Relaxed structures from a DFT study of an ordered monolayer of the phosphonic acid C12H27O3P (R-PO(OH)2 → RPO3H* + H*, R = dodecyl, H* on a surface anion) on bare tetragonal SrTiO3(001), SrO-ended

They can include metastable forms, forms that only their symmetry keeps from distorting, and reference structures, such as a clean host or a free molecule. Many lattices were held, and may come from another functional. Learned potentials proposed many of the starting structures, and made any amorphous part.

A slab (12 C, 27 H, 17 O, 1 P, 6 Sr and 4 Ti atoms), relaxed in rev-vdW-DF2 with the first 10 atoms held:
67
Lattice="5.5023 0 0 0 5.5023 0 0 0 48" pbc="T T F"
O 5.495 0.001 1
O 2.754 2.752 1
Sr 2.751 0.003 1.193
Sr 5.499 2.754 1.193
Ti 5.501 0.002 2.918
Ti 2.749 2.753 2.918
O 4.061 1.313 2.957
O 1.31 1.441 2.95
O 4.188 4.064 2.958
O 1.437 4.192 2.951
O 5.475 0.029 4.947
O 2.78 2.711 4.949
Sr 2.749 0.02 4.962
Sr 5.49 2.767 5.059
O 1.372 4.107 6.834
Ti 5.498 0.045 6.876
O 1.444 1.303 6.864
Ti 2.734 2.81 6.877
O 4.07 4.174 6.858
O 4.156 1.386 7.008
Sr 2.754 0.041 8.655
O 2.562 2.889 9.013
O 0.127 5.278 8.961
H 5.369 0.54 9.54
H 3.319 2.574 9.57
O 4.43 1.577 10.72
Sr 0.659 3.488 10.656
O 2.438 0.027 11.135
P 3.793 0.522 11.709
O 4.75 4.869 11.998
H 2.675 3.222 12.493
H 1.442 2.01 13.054
C 3.5 1.388 13.278
C 2.426 2.477 13.277
H 4.47 1.828 13.576
H 1.239 4.926 13.912
H 3.264 0.618 14.034
C 2.367 3.208 14.622
H 0.254 3.69 14.684
H 3.335 3.727 14.767
C 1.227 4.214 14.76
H 0.159 1.194 15.425
H 2.298 2.46 15.436
C 1.293 4.977 16.085
H 2.267 0.003 16.15
H 4.692 5.462 16.236
C 0.164 0.486 16.276
H 4.581 2.957 16.924
H 1.289 4.256 16.926
C 0.266 1.27 17.584
H 1.232 1.814 17.607
H 3.661 1.719 17.788
C 4.626 2.265 17.789
H 0.296 0.564 18.436
H 3.52 4.737 18.426
C 4.747 3.077 19.079
H 0.2 3.638 19.066
H 2.637 3.494 19.32
C 3.592 4.055 19.295
H 2.454 1.036 19.938
H 4.812 2.388 19.944
H 4.672 5.448 20.544
C 3.723 4.88 20.576
C 2.556 0.342 20.789
H 1.604 5.296 20.884
H 3.806 4.196 21.442
H 2.686 0.947 21.701

A slab (12 C, 27 H, 17 O, 1 P, 6 Sr and 4 Ti atoms), relaxed in rev-vdW-DF2 with the first 10 atoms held:
67
Lattice="5.5023 0 0 0 5.5023 0 0 0 48" pbc="T T F"
O 5.495 0.001 1
O 2.754 2.752 1
Sr 2.751 0.003 1.193
Sr 5.499 2.754 1.193
Ti 5.501 0.002 2.918
Ti 2.749 2.753 2.918
O 4.061 1.313 2.957
O 1.31 1.441 2.95
O 4.188 4.064 2.958
O 1.437 4.192 2.951
O 5.404 0.009 4.945
Sr 2.751 0.004 4.965
O 2.858 2.747 4.954
Sr 5.472 2.764 5.018
O 1.511 1.27 6.764
O 1.311 4.047 6.763
Ti 5.494 0.076 6.885
Ti 2.691 2.823 6.884
O 4.026 4.211 7.043
O 4.257 1.469 7.094
Sr 2.759 0.141 8.842
O 0.332 5.365 8.821
O 2.389 2.623 8.955
Sr 5.408 2.929 9.429
H 5.396 0.321 9.619
H 2.748 3.087 9.767
O 4.55 0.938 10.717
O 3.44 4.21 10.711
O 0.29 4.331 11.548
P 4.465 5.073 11.52
H 2.813 1.762 12.427
H 1.742 0.437 12.936
C 3.857 0 13.159
C 2.672 0.977 13.193
H 4.732 0.455 13.659
H 3.634 4.565 13.7
H 1.429 3.356 13.846
C 2.565 1.649 14.565
H 0.448 2.121 14.632
C 1.418 2.651 14.7
H 3.52 2.176 14.764
H 2.48 0.878 15.355
H 0.348 5.134 15.368
C 1.487 3.421 16.021
H 2.457 3.956 16.074
H 4.884 3.899 16.183
C 0.356 4.427 16.218
H 4.778 1.398 16.869
H 1.495 2.704 16.866
H 1.427 0.252 17.546
C 0.461 5.212 17.525
H 3.858 0.162 17.732
C 4.823 0.706 17.732
H 3.716 3.177 18.378
H 0.493 4.506 18.378
C 4.947 1.517 19.023
H 0.399 2.079 19.008
C 3.791 2.492 19.245
H 2.837 1.929 19.269
H 5.015 0.826 19.886
H 2.643 4.965 19.903
C 3.924 3.313 20.528
H 4.87 3.884 20.495
H 1.804 3.716 20.85
C 2.753 4.27 20.752
H 4.013 2.625 21.39
H 2.886 4.873 21.664

A slab (12 C, 27 H, 17 O, 1 P, 6 Sr and 4 Ti atoms), relaxed in rev-vdW-DF2 with the first 10 atoms held:
67
Lattice="5.5023 0 0 0 5.5023 0 0 0 48" pbc="T T F"
O 5.495 0.001 1
O 2.754 2.752 1
Sr 2.751 0.003 1.193
Sr 5.499 2.754 1.193
Ti 5.501 0.002 2.918
Ti 2.749 2.753 2.918
O 4.061 1.313 2.957
O 1.31 1.441 2.95
O 4.188 4.064 2.958
O 1.437 4.192 2.951
O 0.039 0.024 4.93
Sr 2.744 0.014 4.975
O 2.708 2.709 4.953
Sr 5.499 2.762 4.972
Ti 2.757 2.768 6.839
O 4.007 4.212 6.841
O 4.216 1.488 6.928
O 1.288 4.008 6.936
Ti 0.006 0.009 7.013
O 1.493 1.298 7.045
Sr 5.474 2.779 8.84
O 5.408 5.395 8.838
Sr 2.803 5.495 8.867
O 2.965 2.911 9.022
H 2.458 2.639 9.834
O 1.163 1.989 10.806
O 2.902 0.217 11.391
H 5.064 0.112 11.776
P 1.634 0.945 11.826
O 0.473 5.347 12.045
H 2.873 3.486 12.639
C 1.828 1.747 13.428
H 3.935 2.27 13.378
C 2.959 2.78 13.485
H 0.859 2.241 13.63
H 4.053 5.268 14.095
H 1.959 0.965 14.196
C 2.92 3.564 14.799
H 1.947 4.093 14.862
H 5.028 4.05 14.914
C 4.053 4.575 14.957
H 5.098 1.576 15.585
H 2.935 2.858 15.652
H 2.985 0.395 16.299
C 3.959 5.368 16.261
H 0.559 0.353 16.422
C 5.086 0.88 16.446
H 0.648 3.374 17.075
H 3.95 4.667 17.119
C 4.976 1.681 17.742
H 4.008 2.221 17.755
H 1.578 2.143 17.935
C 0.611 2.683 17.94
H 4.945 0.986 18.602
H 1.688 5.174 18.575
C 0.49 3.494 19.231
H 5.031 4.044 19.227
H 2.599 3.933 19.444
C 1.637 4.483 19.439
H 2.761 1.469 20.092
H 0.441 2.803 20.096
H 0.561 0.352 20.716
C 1.516 5.295 20.729
C 2.677 0.765 20.936
H 3.635 0.224 21.01
H 1.451 4.602 21.588
H 2.554 1.358 21.856

A slab (14 O, 6 Sr and 4 Ti atoms), relaxed in rev-vdW-DF2 with the first 10 atoms held:
24
Lattice="5.5023 0 0 0 5.5023 0 0 0 48" pbc="T T F"
O 5.495 0.001 1
O 2.754 2.752 1
Sr 2.751 0.003 1.193
Sr 5.499 2.754 1.193
Ti 5.501 0.002 2.918
Ti 2.749 2.753 2.918
O 4.061 1.313 2.957
O 1.31 1.441 2.95
O 4.188 4.064 2.958
O 1.437 4.192 2.951
O 0.003 0.002 4.94
Sr 2.747 0.001 4.938
O 2.743 2.751 4.94
Sr 5.501 2.753 4.94
O 1.486 1.264 6.922
O 4.239 1.489 6.918
O 1.264 4.017 6.92
O 4.015 4.238 6.915
Ti 5.5 0.003 6.954
Ti 2.748 2.753 6.953
Sr 5.501 2.751 8.713
Sr 2.752 5.499 8.714
O 5.495 0 8.894
O 2.749 2.755 8.894

A slab (24 C, 54 H, 48 O, 2 P, 18 Sr and 12 Ti atoms), relaxed in rev-vdW-DF2 with the first 30 atoms held:
158
Lattice="-5.5023 11.0046 0 -5.5023 -5.5023 0 0 0 48" pbc="T T F"
O -5.509 0.001 1
O -0.007 0.001 1
O -8.251 2.752 1
O -2.748 2.752 1
O -5.509 5.503 1
O -8.251 8.255 1
Sr -5.506 -2.748 1.193
Sr -8.254 0.002 1.193
Sr -2.751 0.002 1.193
Sr -5.506 2.754 1.193
Sr -8.254 5.505 1.193
Sr -5.506 8.256 1.193
Ti -2.753 -2.749 2.918
Ti -5.504 0.002 2.918
Ti -0.002 0.002 2.918
Ti -8.255 2.753 2.918
Ti -2.753 2.753 2.918
Ti -5.504 5.505 2.918
O -4.192 -4.062 2.95
O -6.817 -1.438 2.958
O -4.065 -1.311 2.951
O -6.943 1.313 2.957
O -1.441 1.313 2.957
O -4.192 1.441 2.95
O -6.817 4.064 2.958
O -9.568 4.192 2.951
O -4.065 4.192 2.951
O -6.943 6.816 2.957
O -4.192 6.943 2.95
O -6.817 9.567 2.958
O -5.576 -0.037 4.908
O -2.842 2.941 4.927
O -10.814 5.422 4.926
O -8.308 8.177 4.905
Sr -5.434 -2.681 4.954
Sr -2.822 -0.068 4.964
Sr -8.188 0.011 5.009
Sr -5.514 2.728 4.974
O -8.282 2.8 5.022
O -5.449 5.476 5.025
Sr -8.248 5.571 5.008
Sr -5.53 8.243 4.971
O -1.388 1.368 6.477
O -4.222 1.468 6.713
O -6.796 9.535 6.689
O -4.137 -1.379 6.799
Ti -0.051 0.07 6.814
Ti -2.687 2.713 6.814
O -6.945 1.314 6.948
Ti -8.235 2.785 6.92
Ti -5.475 5.523 6.929
O -6.951 6.817 6.935
Ti -2.716 -2.656 7.018
Ti -5.411 0.039 7.013
O -6.799 4.074 7.036
O -4.183 6.962 7.038
O -4.225 -4.106 7.12
O -6.866 -1.453 7.098
O -9.549 4.178 7.191
O -4.082 4.208 7.209
O -0.628 -0.062 8.716
O -2.741 2.135 8.714
O -2.699 -2.553 8.879
Sr -8.112 0.01 8.888
O -5.318 0.041 8.879
Sr -5.343 2.644 8.884
Sr -8.257 5.651 8.879
Sr -5.583 8.407 8.862
Sr -5.346 -2.565 8.961
O -7.947 2.525 9.137
O -5.751 5.832 9.109
H -5.546 -5.106 9.384
H -2.353 2.727 9.416
H -5.284 5.348 9.833
H -8.419 2.999 9.863
Sr -2.777 -0.032 9.959
O -4.638 -4.438 10.519
O -7.26 -1.842 10.608
O -9.601 4.125 10.624
O -4.193 4.214 10.591
O -3.49 1.901 11.4
P -3.114 3.383 11.361
P -10.363 5.263 11.382
O -0.834 -0.572 11.583
H -7.915 6.6 11.778
H -7.469 4.994 12.403
H -5.626 -1.117 12.557
H -5.686 7.446 12.612
C -7.996 5.933 12.659
C -9.481 5.631 12.922
C -2.965 4.033 13.035
H -3 5.135 12.973
H -5.301 5.892 13.372
H -9.984 6.512 13.36
H -1.466 2.532 13.531
H -8.846 2.666 13.518
C -5.798 6.865 13.549
C -5.99 -1.028 13.597
H -3.115 -0.58 13.568
H -3.885 3.71 13.552
H -9.604 4.798 13.633
H -6.289 0.031 13.727
C -7.215 -1.927 13.801
C -7.284 6.625 13.823
H -7.782 7.592 14.024
H -4.56 -2.407 14.463
C -3.652 -0.442 14.527
H -3.979 0.617 14.535
H -8.644 1.193 14.474
C -9.075 2.211 14.503
H -6.638 3.614 14.491
C -4.878 -1.355 14.594
H -0.914 0.086 14.736
H -7.396 6.02 14.743
C -5.09 7.612 14.682
H -5.522 8.628 14.766
H -1.952 3.562 14.879
H -6.428 2.105 15.389
C -6.871 3.119 15.455
H -4.499 4.597 15.485
H -5.301 -1.299 15.617
C -8.388 3.006 15.614
H -5.305 7.109 15.646
H -2.364 -1.748 15.677
C -2.69 -0.69 15.69
C -1.462 0.217 15.689
H -1.791 1.273 15.707
H -8.824 4.023 15.664
H -9.769 6.32 15.931
H -4.219 3.071 16.335
C -4.699 4.065 16.434
H -7.783 0 16.473
H -3.238 -0.558 16.645
H -8.618 2.535 16.591
C -6.208 3.888 16.599
H -6.681 4.885 16.689
H -5.669 9.923 16.846
C -4.818 -4.591 16.886
H -5.177 -3.544 16.922
C -0.519 -0.032 16.869
H -7.625 7.041 17.089
H -2.035 3.998 17.39
C -2.529 4.984 17.415
H -6.416 3.367 17.554
C -4.042 4.836 17.581
H -4.507 5.836 17.657
H -1.083 0.079 17.816
H -8.987 5.129 18.009
C -9.357 6.172 18.047
C -8.166 7.131 18.05
H -3.035 -2.833 18.085
H -7.586 0.059 18.241
H -4.262 4.325 18.537
H -9.904 6.266 19.005
H -6.794 5.864 19.18
C -7.199 6.889 19.208
H -6.347 7.588 19.177
H -7.705 7.02 20.179

A slab (24 C, 54 H, 48 O, 2 P, 18 Sr and 12 Ti atoms), relaxed in rev-vdW-DF2 with the first 30 atoms held:
158
Lattice="-5.5023 11.0046 0 -5.5023 -5.5023 0 0 0 48" pbc="T T F"
O -5.509 0.001 1
O -0.007 0.001 1
O -8.251 2.752 1
O -2.748 2.752 1
O -5.509 5.503 1
O -8.251 8.255 1
Sr -5.506 -2.748 1.193
Sr -8.254 0.002 1.193
Sr -2.751 0.002 1.193
Sr -5.506 2.754 1.193
Sr -8.254 5.505 1.193
Sr -5.506 8.256 1.193
Ti -2.753 -2.749 2.918
Ti -5.504 0.002 2.918
Ti -0.002 0.002 2.918
Ti -8.255 2.753 2.918
Ti -2.753 2.753 2.918
Ti -5.504 5.505 2.918
O -4.192 -4.062 2.95
O -6.817 -1.438 2.958
O -4.065 -1.311 2.951
O -6.943 1.313 2.957
O -1.441 1.313 2.957
O -4.192 1.441 2.95
O -6.817 4.064 2.958
O -9.568 4.192 2.951
O -4.065 4.192 2.951
O -6.943 6.816 2.957
O -4.192 6.943 2.95
O -6.817 9.567 2.958
O -5.464 0.071 4.909
O -2.944 2.84 4.927
O -8.187 8.303 4.905
O -5.421 10.815 4.926
Sr -5.429 -2.675 4.955
Sr -2.818 -0.064 4.966
Sr -8.237 0.011 4.968
Sr -5.516 2.686 5.009
O -8.307 2.772 5.02
O -5.473 5.45 5.022
Sr -8.242 5.521 4.967
Sr -5.573 8.245 5.005
O -1.343 1.412 6.47
O -6.991 -1.259 6.722
O -9.517 6.772 6.704
O -4.144 -1.386 6.799
Ti -0.07 0.05 6.812
Ti -2.711 2.686 6.814
O -6.792 1.462 6.946
Ti -8.29 2.726 6.923
Ti -5.524 5.472 6.929
O -6.798 6.971 6.93
Ti -2.849 -2.788 7.016
Ti -5.543 -0.089 7.012
O -6.984 4.203 7.026
O -4.05 6.773 7.033
O -1.42 -1.256 7.113
O -4.025 1.342 7.094
O -9.701 4.024 7.187
O -4.229 4.061 7.209
O -5.461 -4.883 8.721
O -2.14 2.732 8.716
O -2.949 -2.803 8.878
Sr -8.143 -0.164 8.891
O -5.537 -0.177 8.881
Sr -5.508 2.604 8.893
Sr -8.409 5.581 8.851
Sr -5.672 8.256 8.88
Sr -2.937 -0.154 8.973
O -8.018 2.441 9.124
O -5.834 5.749 9.098
H -0.402 0.033 9.394
H -2.727 2.358 9.431
H -8.504 2.917 9.84
H -5.351 5.284 9.825
Sr -5.468 -2.73 9.953
O -1.071 -0.891 10.55
O -3.646 1.79 10.63
O -9.628 4.101 10.562
O -4.237 4.216 10.615
P -3.376 3.154 11.373
O -1.898 3.556 11.37
P -5.246 10.337 11.373
O -4.929 -4.692 11.584
H -5.381 7.487 11.884
H -7.035 8.061 12.205
H -4.359 0.254 12.473
C -6.02 7.988 12.64
H -6.264 5.257 12.767
C -5.487 9.405 12.908
H -5.067 3.026 13.062
C -3.964 2.997 13.073
H -5.008 -2.269 13.343
H -10.021 3.868 13.436
H -7.795 5.898 13.391
H -2.422 1.518 13.497
H -6.189 9.967 13.547
C -4.344 0.498 13.551
H -3.622 3.911 13.589
C -6.728 5.744 13.649
H -7.087 3.025 13.722
H -5.388 0.742 13.825
C -3.467 1.731 13.79
C -6.059 7.101 13.887
H -2.892 -1.043 14.001
H -5.024 6.942 14.248
C -4.854 -1.884 14.37
C -3.881 -0.706 14.369
H -5.742 -4.505 14.485
H -5.848 -1.531 14.708
H -7.529 0.678 14.744
C -7.322 3.472 14.709
H -8.415 3.639 14.707
H -6.589 7.634 14.699
H -3.443 1.93 14.876
C -6.605 4.816 14.86
H -8.962 7.539 14.852
H -5.531 4.633 15.059
C -4.385 -3.024 15.274
H -3.719 -0.385 15.418
C -5.424 -4.126 15.474
C -7.721 1.152 15.728
H -8.81 1.349 15.762
H -5.877 2.287 15.798
C -6.968 2.48 15.817
H -9.594 5.208 15.786
H -6.995 5.33 15.76
H -6.543 9.902 15.802
H -6.326 -3.691 15.945
H -2.455 3.85 15.857
H -4.103 -2.61 16.263
C -10.411 5.721 16.33
H -4.723 8.453 16.701
C -5.986 10.205 16.709
H -6.272 -0.05 16.802
C -7.356 0.177 16.848
H -7.176 2.948 16.8
C -2.651 4.375 16.812
H -3.733 4.609 16.814
H -7.133 7.704 16.945
H -3.044 1.578 17.078
H -9.95 6.123 17.255
H -1.228 -0.315 17.37
C -5.428 8.956 17.391
H -5.275 6.164 17.697
H -7.522 0.675 17.824
C -6.506 7.959 17.819
H -6.772 -2.341 17.952
C -3.204 2.178 17.989
H -4.277 2.433 18.031
C -2.341 3.44 17.982
H -4.829 9.251 18.275
C -5.927 6.679 18.422
H -7.183 8.444 18.546
H -6.719 5.972 18.717
H -2.977 1.534 18.853
H -2.487 3.992 18.929
H -5.32 6.899 19.316

A slab (24 C, 54 H, 48 O, 2 P, 18 Sr and 12 Ti atoms), relaxed in rev-vdW-DF2 with the first 30 atoms held:
158
Lattice="-5.5023 11.0046 0 -5.5023 -5.5023 0 0 0 48" pbc="T T F"
O -5.509 0.001 1
O -0.007 0.001 1
O -8.251 2.752 1
O -2.748 2.752 1
O -5.509 5.503 1
O -8.251 8.255 1
Sr -5.506 -2.748 1.193
Sr -8.254 0.002 1.193
Sr -2.751 0.002 1.193
Sr -5.506 2.754 1.193
Sr -8.254 5.505 1.193
Sr -5.506 8.256 1.193
Ti -2.753 -2.749 2.918
Ti -5.504 0.002 2.918
Ti -0.002 0.002 2.918
Ti -8.255 2.753 2.918
Ti -2.753 2.753 2.918
Ti -5.504 5.505 2.918
O -4.192 -4.062 2.95
O -6.817 -1.438 2.958
O -4.065 -1.311 2.951
O -6.943 1.313 2.957
O -1.441 1.313 2.957
O -4.192 1.441 2.95
O -6.817 4.064 2.958
O -9.568 4.192 2.951
O -4.065 4.192 2.951
O -6.943 6.816 2.957
O -4.192 6.943 2.95
O -6.817 9.567 2.958
O -2.802 -2.75 4.943
O -8.279 2.721 4.915
Sr -5.586 2.786 4.946
O -5.487 5.548 4.884
O -5.52 -5.435 5.001
Sr -5.457 -2.748 5
Sr -2.767 -0.067 4.979
O -5.42 0.06 4.971
O -2.708 2.598 4.971
Sr -8.219 5.519 4.967
Sr -2.806 5.575 4.984
Sr -5.485 8.211 4.984
O -6.943 -1.287 6.778
Ti -2.774 2.76 6.849
O -4.237 3.97 6.755
O -7.019 4.257 6.794
O -1.477 -1.251 6.915
Ti -5.546 0 6.861
O -6.728 1.493 6.928
Ti -5.489 5.486 6.925
O -6.754 7.01 6.904
Ti -5.483 10.967 6.874
O -4.239 -1.454 6.981
Ti -8.226 2.769 7.019
O -9.782 4.003 6.955
O -9.543 6.755 7.022
O -3.986 6.759 6.971
Ti -8.228 8.215 7.031
O -4.014 1.266 7.148
O -1.274 1.457 7.197
O -5.525 5.38 8.724
Sr -2.727 -0.114 8.782
Sr -5.472 -2.74 8.852
O -2.731 -2.711 8.905
O -8.149 2.82 8.874
Sr -5.415 2.826 8.929
O -2.807 3.236 8.864
Sr -8.138 5.44 8.972
Sr -5.469 8.121 8.962
O -5.801 -0.208 9.075
Sr -2.93 5.7 9.129
O -10.825 5.224 9.166
H -2.487 2.626 9.564
H -5.277 0.197 9.812
H -0.264 0.166 9.926
O -4.084 1.225 10.612
O -1.586 1.402 10.599
O -4.536 6.751 10.957
O -4.861 4.218 11.065
O -6.925 5.758 11.108
P -2.86 1.595 11.51
P -5.462 5.65 11.516
H -4.051 3.756 11.606
H -2.65 -1.445 11.664
H -4.3 -0.971 12.138
O -2.939 3.014 12.075
C -3.254 -1.025 12.496
H -8.807 7.137 12.651
H -5.9 2.79 12.816
C -2.784 0.389 12.86
H -4.873 -3.217 13.197
H -1.745 0.375 13.234
C -5.36 5.609 13.325
C -3.81 -3.343 13.485
H -6.497 0.355 13.589
H -7.311 4.711 13.558
H -4.306 5.426 13.604
C -3.177 -1.967 13.698
H -3.415 0.789 13.673
H -5.61 6.629 13.665
H -9.492 4.883 13.805
C -5.883 3.115 13.872
H -2.116 -2.094 13.992
C -6.301 4.585 13.985
H -4.834 3.002 14.207
H -7.838 2.323 14.341
H -5.472 -5.425 14.477
H -7.041 -2.008 14.476
H -3.677 -1.476 14.555
C -6.421 0.72 14.633
C -6.794 2.202 14.693
C -9.893 5.446 14.671
C -9.22 6.814 14.756
H -5.36 0.595 14.927
H -8.152 6.676 15.016
H -4.438 8.183 15.047
H -6.383 4.837 15.057
H -2.856 5.501 15.264
C -6.965 -1.633 15.515
C -7.297 -0.142 15.544
H -1.814 1.147 15.548
H -4.163 -3.626 15.599
H -5.934 8.853 15.712
H -5.912 -1.779 15.829
H -6.787 2.532 15.751
C -9.705 4.628 15.949
C -4.849 8.748 15.905
H -3.414 3.09 16.02
H -8.622 4.516 16.15
H -4.905 6.003 16.279
C -2.382 3.043 16.419
H -2.317 -1.154 16.467
H -7.209 0.231 16.584
C -1.958 1.581 16.555
H -3.938 0.746 16.823
H -10.116 5.198 16.806
H -0.968 1.534 17.049
H -6.386 6.682 16.97
C -5.298 6.564 17.148
C -4.64 7.942 17.187
C -2.953 0.717 17.332
H -9.056 2.322 17.369
H -2.424 3.505 17.426
C -2.502 -0.738 17.474
H -5.339 3.779 17.479
H -4.484 -1.622 17.7
H -1.528 -0.765 17.997
H -5.036 8.515 18.049
C -3.506 -1.622 18.211
H -6.825 4.438 18.203
H -3.16 -2.666 18.269
H -3.119 1.153 18.337
C -5.733 4.353 18.334
C -5.078 5.733 18.411
H -3.99 5.62 18.581
H -3.671 -1.264 19.241
H -5.548 3.761 19.245
H -5.469 6.286 19.286

A slab (24 C, 54 H, 48 O, 2 P, 18 Sr and 12 Ti atoms), relaxed in rev-vdW-DF2 with the first 30 atoms held:
158
Lattice="-5.5023 11.0046 0 -5.5023 -5.5023 0 0 0 48" pbc="T T F"
O -5.509 0.001 1
O -0.007 0.001 1
O -8.251 2.752 1
O -2.748 2.752 1
O -5.509 5.503 1
O -8.251 8.255 1
Sr -5.506 -2.748 1.193
Sr -8.254 0.002 1.193
Sr -2.751 0.002 1.193
Sr -5.506 2.754 1.193
Sr -8.254 5.505 1.193
Sr -5.506 8.256 1.193
Ti -2.753 -2.749 2.918
Ti -5.504 0.002 2.918
Ti -0.002 0.002 2.918
Ti -8.255 2.753 2.918
Ti -2.753 2.753 2.918
Ti -5.504 5.505 2.918
O -4.192 -4.062 2.95
O -6.817 -1.438 2.958
O -4.065 -1.311 2.951
O -6.943 1.313 2.957
O -1.441 1.313 2.957
O -4.192 1.441 2.95
O -6.817 4.064 2.958
O -9.568 4.192 2.951
O -4.065 4.192 2.951
O -6.943 6.816 2.957
O -4.192 6.943 2.95
O -6.817 9.567 2.958
Sr -5.443 -2.688 4.928
O -5.528 0.017 4.904
O -2.883 2.878 4.946
O -10.835 5.453 4.918
O -8.31 8.16 4.897
Sr -8.191 -0.005 5
Sr -2.818 -0.036 4.981
Sr -5.496 2.705 5.002
O -8.279 2.812 5.006
O -5.457 5.436 5.027
Sr -8.244 5.573 5.004
Sr -5.542 8.242 4.977
O -1.33 1.438 6.553
O -6.857 9.592 6.648
O -4.196 -1.447 6.793
Ti -0.039 0.048 6.808
O -6.945 -1.336 6.914
O -6.875 1.408 6.939
O -4.129 1.384 6.867
Ti -2.702 2.713 6.856
Ti -8.264 2.787 6.895
Ti -5.49 5.5 6.934
O -6.877 6.87 6.929
Ti -2.711 -2.664 7.006
Ti -5.448 -0.004 7.001
O -4.111 6.87 6.973
O -9.631 4.113 7.145
O -6.892 4.151 7.061
O -9.653 6.822 7.116
O -4.158 4.1 7.248
O -0.622 -0.086 8.695
Sr -5.383 -2.651 8.833
Sr -8.207 0.049 8.81
O -2.369 2.365 8.845
O -2.686 -2.561 8.854
O -5.46 -0.083 8.865
Sr -5.521 2.561 8.886
Sr -8.232 5.644 8.908
Sr -5.593 8.391 8.891
O -8.069 2.537 9.088
O -5.626 5.835 9.1
H -5.559 -5.125 9.373
H -2.605 2.965 9.617
Sr -2.83 0.047 9.833
H -8.478 3.01 9.852
H -5.483 5.231 9.891
O -4.665 -4.397 10.525
O -9.687 4.159 10.576
O -2.917 4.091 10.751
O -4.091 1.851 11.027
O -5.434 3.982 11.044
P -10.434 5.292 11.361
O -0.924 -0.488 11.526
P -4.089 3.342 11.462
H -7.606 5.338 11.953
H -8.152 7.016 12.234
H -6.865 -0.841 12.642
C -8.113 6.004 12.68
H -2.032 2.17 12.915
C -9.548 5.509 12.922
H -5.389 6.126 12.87
H -5.063 -2.49 12.965
C -3.789 3.423 13.239
H -4.247 -0.137 13.386
H -9.543 4.531 13.434
H -5.992 7.706 13.397
C -6.825 -1.395 13.597
C -2.358 2.978 13.598
H -3.98 4.45 13.587
H -10.109 6.215 13.557
H -4.545 2.774 13.712
C -5.878 6.65 13.714
H -2.558 -1.94 13.794
C -5.412 -1.922 13.852
H -8.614 1.195 13.874
C -7.259 6.036 13.946
C -4.387 -0.849 14.225
H -7.138 5.002 14.322
H -7.091 -0.675 14.393
H -1.807 0.319 14.461
H -9.175 2.735 14.527
H -2.367 2.528 14.606
H -5.455 -2.655 14.683
C -3.042 -1.439 14.655
H -7.787 6.599 14.738
C -3.591 7.159 14.76
H -6.328 1.686 14.914
C -4.989 6.574 14.955
H -5.744 9.487 15.035
H -4.796 -0.252 15.065
C -2.083 -0.407 15.246
H -4.897 5.515 15.268
H -3.232 -2.228 15.411
H -6.919 3.181 15.647
H -5.228 -4.639 15.811
C -6.81 2.094 15.824
H -5.486 7.091 15.797
C -6.311 9.995 15.837
H -2.612 0.164 16.035
C -8.195 1.47 15.982
H -4.051 2.208 15.96
H -9.029 4.555 16.134
H -8.089 0.387 16.191
C -10.919 5.532 16.515
H -6.578 9.208 16.57
H -4.695 3.648 16.753
H -8.693 1.903 16.872
C -4.539 2.56 16.887
C -5.896 1.871 17.03
H -1.748 2.779 16.98
C -9.578 4.979 16.997
H -8.562 6.885 16.996
H -5.744 0.783 17.179
H -6.774 5.115 17.222
H -0.458 0.476 17.37
H -9.752 4.134 17.692
C -8.7 6.027 17.681
H -6.401 2.237 17.945
C -2.265 3.078 17.908
H -2.431 4.167 17.858
C -3.591 2.331 18.064
C -7.333 5.483 18.098
H -3.399 1.246 18.17
H -6.717 6.255 18.585
H -9.231 6.428 18.565
H -1.581 2.88 18.748
H -7.439 4.641 18.802
H -4.087 2.646 19.001
